At the r2SCAN meta-GGA level, a Gd atom occupying a Sc lattice site in C-type scandia (at the 24d position, 6 × O at ⟨d⟩ = 2.12 Å) (remark: this charge state isn't settled) shows a Bader charge on Gd for defect charge state q = +2 of 2.14 e.